Calculated properties

Compound & Case & Theory & Remark & Result \\
\hline
HfO2/SiO2 on Si(001) (model 2) & mean line of the regular O atoms inside the amorphous SiO2 on the channel's lower face in a stack & r2SCAN ΔSCF on HSE06 geometries & one small model of the interface; includes this model's interface dipole & core-level O 1s binding energy (from the valence band maximum of Si, calibrated to one measured line) 532.16 eV \\
amorphous Al2O3 surface at a coverage of 7.2 OH per nm² & surface O atom (bonded to 3 Al; 3.0 Å below the adsorbate-free surface's top heavy atom) beside intact adsorbed Si(nPr)Cl3, coverage 0.90 × 10¹⁴ cm⁻² & r2SCAN ΔSCF on r2SCAN+rVV10 geometries & its lab check passed, but had no case like this; one small patch, and a learned potential made the glass; the surface is metastable, as it has a lower form; at best metastable, as a reacted form is lower; a bond of the surface opens & core-level O 1s binding energy (from the vacuum level of the adsorbate-free surface, calibrated to one measured line) 535.63 eV; core-level O 1s binding-energy shift (relative to the substrate's own line) -0.40 eV; initial-state part of the O 1s shift (relative to the substrate's own line) -0.56 eV; final-state (screening) part of the O 1s shift (relative to the substrate's own line) 0.16 eV \\
amorphous HfO2 with 6.7 OH per nm² & - & r2SCAN ΔSCF on r2SCAN+rVV10 geometries & its lab check passed, but had no case like this; one small patch, and a learned potential made the glass & core-level O 1s binding energy (interior line, about 6 Å deep, from the vacuum level, calibrated to one measured line) 534.35 eV \\
Mo(110), with half a layer of O in threefold hollows (2×1) & surface O atom (bonded to 3 Mo, and to B of the adsorbate; 0.1 Å above the adsorbate-free surface's top heavy atom) beside intact adsorbed BF3, coverage 0.89 per nm² & PBEsol ΔSCF on r2SCAN+rVV10 geometries & its lab check passed, but had no case like this & core-level O 1s binding energy (from the Fermi level, calibrated to one measured line) 531.41 eV \\
(101)-oriented α-cristobalite SiO2 with a single-silanol surface concentration of 4.9 × 10¹⁴ cm⁻² & O atom (in C6H20HfN3O3Zr; bonded to H, Hf and Zr) of the adsorbed product of the step Hf-O-H* + Zr(NMe2)4 → Hf-O-Zr(NMe2)3* + HNMe2 (earlier: HfCl4 binds at O-H and loses Cl as HCl, then H2O replaces the grafted group's Cl with OH, releasing HCl (three times)), coverage 0.61 × 10¹⁴ cm⁻² & r2SCAN ΔSCF on r2SCAN+rVV10 geometries & its lab check passed, but had no case like this; the product may have lower forms & core-level O 1s binding energy (from the vacuum level of the adsorbate-free surface, calibrated to one measured line) 537.72 eV; core-level O 1s binding-energy shift (relative to the substrate's own line) -0.25 eV; initial-state part of the O 1s shift (relative to the substrate's own line) -0.02 eV; final-state (screening) part of the O 1s shift (relative to the substrate's own line) -0.23 eV \\
bare NiAl(110) & O atom (bonded to C; one of 4 alike) of intact adsorbed W(CO)6, coverage 1.08 per nm² & RPBE ΔSCF on r2SCAN+rVV10 geometries & its lab check passed, but had no case like this; at best metastable, as a reacted form is lower & core-level O 1s binding energy (from the Fermi level, calibrated to one measured line) 532.57 eV \\
hydroxylated wz-ZnO(0001) (5.6 μ-OH nm⁻²) & O atom (in CH4InO; bonded to H and In, and to Zn of the surface) of the adsorbed product of the step O-InMe2* + H2O → O-InMe(OH)* + CH4 (earlier: InMe3 binds at O-H and loses Me as CH4), coverage 0.92 × 10¹⁴ cm⁻² & HSE06 ΔSCF on r2SCAN+rVV10 geometries & its lab check passed, but had no case like this; the slab has an unscreened polarization field; the slab's own field lowers the top's lines by roughly 0.2 eV against the substrate's; the product may have lower forms & core-level O 1s binding energy (from the vacuum level of the adsorbate-free surface, calibrated to one measured line) 534.69 eV; core-level O 1s binding-energy shift (relative to the substrate's own line) 1.57 eV \\
Ir(111)-(2×2)-O (θ = 1/4, fcc sites) & surface O atom (bonded to Ir, and to C and Ga of the adsorbate; 1.0 Å above the adsorbate-free surface's top heavy atom) beside reacted GaEt3 (split into C2H5Ga (on Ir and O), C2H5 (on O) and C2H5 (on Ir)), coverage 0.98 × 10¹⁴ cm⁻² & PBEsol ΔSCF on r2SCAN+rVV10 geometries & its lab check passed, but had no case like this; other products may be lower & core-level O 1s binding energy (from the Fermi level, calibrated to one measured line) 530.82 eV \\
gaseous tert-butanol (tBuOH) & O atom (bonded to H and C), isolated gas-phase molecule & RPBE ΔSCF on r2SCAN+rVV10 geometries & - & core-level O 1s binding energy (from the vacuum level, calibrated to one measured line) 538.23 eV; core-level O 1s binding-energy shift (relative to O bonded to 2 H in gaseous H2O) -1.67 eV \\
non-crystalline Si3N4 functionalized with NH2 at 4.3 groups/nm² and NH at 4.3 groups/nm² & O atom (in C2F3O2; bonded to C, and to Si of the surface) of reacted CF3COOH (split into C2F3O2 (on Si) and H (on N)), coverage 0.86 × 10¹⁴ cm⁻² & PBEsol ΔSCF on r2SCAN+rVV10 geometries & its lab check passed, but had no case like this; one small patch, and a learned potential made the glass; the surface is metastable, as it has a lower form; other products may be lower & core-level O 1s binding energy (from the vacuum level of the adsorbate-free surface, calibrated to one measured line) 537.74 eV \\
bare a-InGaZnO4 surface & O atom (bonded to Ru, and to In of the surface) of intact adsorbed RuO4, coverage 0.86 × 10¹⁴ cm⁻² & PBEsol ΔSCF on r2SCAN+rVV10 geometries & its lab check passed, but had no case like this; one small patch, and a learned potential made the glass; less sure, as electrons probably drifted into a level that the hole pulls down & core-level O 1s binding energy (from the vacuum level of the adsorbate-free surface, calibrated to one measured line) 536.39 eV; core-level O 1s binding-energy shift (relative to the substrate's own line) 0.30 eV \\
gaseous trimethoxo(pentamethylcyclopentadienyl)titanium (Ti(C5Me5)(OMe)3) & O atom (bonded to C and Ti; one of 3 alike), isolated gas-phase molecule & PBEsol ΔSCF on r2SCAN+rVV10 geometries & - & core-level O 1s binding energy (from the vacuum level, calibrated to one measured line) 536.34 eV; core-level O 1s binding-energy shift (relative to O bonded to 2 H in gaseous H2O) -3.56 eV \\
amorphous SiO2 between Ru(0001) electrodes with 1.1 more O per nm² & O atom (bonded to 2 Si at 1.59 to 1.62 Å with an angle of 161°; 5.0 Å into the amorphous SiO2 from the electrode's outer plane) in a stack & LAK ΔSCF on r2SCAN geometries & atoms' shifts narrowly missed their lab check; one small model of the interface; the oxide's binding energies are probably too high & core-level O 1s binding energy (from the Fermi level, calibrated to one measured line) 533.02 eV \\
OH/H-terminated Si(100)-(2×1) (one of each per dimer, all OH on the same side of the dimer row) & surface O atom (bonded to Si, and to Hf of the adsorbate; level with the adsorbate-free surface's top heavy atom) beside the adsorbed product of the step O-H* + Hf(NEtMe)4 → O-Hf(NEtMe)3* + HNEtMe, coverage 0.85 × 10¹⁴ cm⁻² & PBEsol ΔSCF on r2SCAN+rVV10 geometries & its lab check passed, but had no case like this; the product may have lower forms & core-level O 1s binding energy (from the vacuum level of the adsorbate-free surface, calibrated to one measured line) 535.24 eV \\
hydroxylated monoclinic ZrO2(-111), with 4.5 bridging OH per nm² & O atom (in C9H17N2O3Zr; bonded to 2 O) of the adsorbed product of the step O-Zr(C5H5)(NMe2)2* + O3 → O-Zr(NMe2)2(C5H5O3)* (earlier: ZrCp(NMe2)3 binds at O-H and loses NMe2 as HNMe2), coverage 0.75 per nm² & r2SCAN ΔSCF on r2SCAN+rVV10 geometries & its lab check passed, but had no case like this; the product may have lower forms; less sure, as electrons probably drifted into a level that the hole pulls down & core-level O 1s binding energy (from the vacuum level of the adsorbate-free surface, calibrated to one measured line) 539.17 eV; core-level O 1s binding-energy shift (relative to the substrate's own line) 4.50 eV; final-state (screening) part of the O 1s shift (relative to the substrate's own line) 1.06 eV \\
slab of orthorhombic Hf0.5Zr0.5O2 between the (001) faces of two tungsten electrodes & O atom (bonded to 2 Zr at 2.11 to 2.25 Å and 2 Hf at 2.21 to 2.34 Å; 4.3 Å into the orthorhombic Hf0.5Zr0.5O2 from the electrode's outer plane that the polarization points away from) in a stack & PBEsol ΔSCF on r2SCAN geometries & atoms' shifts narrowly missed their lab check; one small model of the interface; the oxide's binding energies are probably too high & core-level O 1s binding energy (from the Fermi level, calibrated to one measured line) 531.22 eV \\